compound  case  method  remark  result
pair of neutral Ru and Bi atoms in vacuum  lowest state identified, spin-unrestricted SCF  scalar-relativistic r2SCAN  -  ⟨S²⟩ value at R = 1.5 Å 0.75; ⟨S²⟩ value at R = 1.6 Å 0.75; ⟨S²⟩ value at R = 1.8 Å 0.79; ⟨S²⟩ value at R = 2 Å 0.87; ⟨S²⟩ value at R = 2.2 Å 1.21; ⟨S²⟩ value at R = 2.4 Å 1.73
pseudomorphic double layer of cobalt on the (100) surface of copper  -  DFT-PBEsol  the added element's arrangement is assumed  Co d-band center relative to EF, topmost layer -1.38 eV
a-InGaZnO (In:Ga:Zn = 5:1:6)  O atom (bonded to 2 In and 2 Zn at 1.98 to 2.30 Å), melt-quench model no. 3, without defects  HSE06 on r2SCAN geometries  such values missed their lab check; a learned potential made the glass  ¹⁷O quadrupole coupling C_Q (eQV_zz/h) -2.37 MHz
amorphous InGaZnO4 of low density (5.53 g/cm³)  O atom (neighbours Ga at 1.84 Å (which has 3 O), Zn at 1.94 Å (4 O), Zn at 1.95 Å (4 O), Zn at 2.36 Å (5 O); 3.33 Å from the defect) at an O vacancy (charge 0; the missing O was bonded to 2 Ga and 3 Zn; nearest metals Zn at 1.7 Å, Ga at 1.7 Å, Ga at 2.3 Å, Zn at 2.4 Å and Zn at 2.5 Å), 1 eV broadening, energy scale calibrated to ZnO's measured peak  r2SCAN with half a core hole  not checked against measurements; a learned potential made the glass  O K-edge absorption intensity at the top of peak 1 of 3 (as a cross section) 1.20 Mb; O K-edge XAS peak cross-section (peak 2 of 3) 0.96 Mb; σ_abs at the 3rd of 3 O K-edge peaks 0.49 Mb
monoclinic (P21/c) Hf0.5Zr0.5O2 with S on 3.12% of the anion sites  zero stress, one Hf16Zr16O62S2 special quasirandom structure (SQS)  r2SCAN+rVV10  -  effective number of nearest neighbors of Hf 6.7; average length of bonds to Hf 2.136 Å; effective number of nearest neighbors of Zr 6.6; average length of bonds to Zr 2.152 Å; effective number of nearest neighbors of O 3.4; average length of bonds to O 2.140 Å
NH2/NH-terminated amorphous Si3N4 (4.3 NH2/nm², 4.3 NH/nm²)  reaction [C4H11N]* + HfCl4 → [C4H11N]·HfCl4* at a full inhibitor layer of butylamine (bound by BuNH2 → C4H11N*; 1.7 per nm²), simulation cell cross-section 1.16 nm²  HSE06-D3(BJ)//r2SCAN+rVV10  not checked against measurements; its edge-sharing tetrahedra may be unusually reactive; one patch of a glass that a learned potential made; the reference layer relaxed to a lower form; the separated products may be too high; the slab has a lower form  reaction energy from the separated reactants to the separated products 0.81 eV
SiCl/Rh(111)  cell cross-section 1.01 nm^2  optB88-vdW//rev-vdW-DF2  at best metastable in rev-vdW-DF2; may be far too high, as forms that rebuild the surface were set aside  Ē_f per adsorbate (θ = 10.9 nm⁻², zero of energy: SiH4(g), HCl(g), H2(g)) -2.06 eV
a-SiO2 with CH3 bonded to surface Si at 4.1 groups/nm²  surface Si atom (bonded to 4 O, and to O of the adsorbate; 3.2 Å below the adsorbate-free surface's top heavy atom) beside intact adsorbed AlMe2(OiPr), surface concentration Γ = 0.69 nm⁻²  r2SCAN on r2SCAN+rVV10 geometries  one small patch, and a learned potential made the glass  initial-state Bader charge of Si (no core hole) 3.24 e; final-state Bader charge of Si, including the core-hole charge 3.42 e